DFT results

## In3Ga2As4Sb (Imm2)
DFT-PBE results
lowest optical-branch frequency at the BZ center (negative for an imaginary mode): 39.49 cm^-1

## Hf3CN2 (I4/mmm)
DFT (r2SCAN) results
D(E) averaged from about 0.4 eV below to about 0.4 eV above EF: 0.213 states/eV per atom

## Bi2Te2S, neutral antisite Te on the Bi sublattice in a sheet, 35 atoms per supercell
DFT (r2SCAN) results
remark: doubtful
work function φ: 4.17 eV

## VO2, (100) film, about 11 Å thick, with Se for the outermost O
DFT-PBEsol results
work function φ: 5.16 eV

## MnAu4 (I4/m), (110) surface, 9.1-Å-thick slab
DFT-PBEsol results
average distance from each atom to its closest neighbor: 2.741 Å
slab thickness between the outermost nuclei: 7.890 Å
separation of the closest pair of atoms: 2.690 Å

## OsSbS (P21/c), (001) surface, 11.6-Å-thick slab
DFT-PBEsol results
work function φ: 4.64 eV

## wurtzite GaSb (P63mc)
DFT-PBEsol results
unit cell dimension a: 4.307 Å
unit-cell edge length c: 7.099 Å
volumetric mass density: 5.576 g/cm^3
average distance from each atom to its closest neighbor: 2.643 Å
separation of the closest pair of atoms: 2.643 Å
experiment: GaSb (cubic, F-43m): density 5.61 g/cm³

## trigonal Te (P3121)
DFT-PBEsol results
remark: doubtful
average distance from each atom to its closest neighbor: 2.903 Å
separation of the closest pair of atoms: 2.903 Å

## InPb3Al8 (P-3m1)
DFT-PBE results
formation energy: 0.24 eV per atom

## hexagonal-diamond germanium
hybrid DFT (HSE06) results
computed energy band gap: 0.40 eV

## In3AlO6 (R3)
DFT (r2SCAN) results
volumetric mass density: 6.711 g/cm^3
average distance from each atom to its closest neighbor: 1.994 Å
unit cell dimension a: 5.334 Å
unit-cell edge length c: 14.08 Å
average distance between In and its 6 nearest neighbours: 2.195 Å

## dicopper antimonide, (001)-oriented film, roughly 12 Å in thickness, outermost Sb sites occupied by As
DFT-PBE results
D(E) averaged from about 0.2 eV below to about 0.2 eV above EF: 0.440 states/eV per atom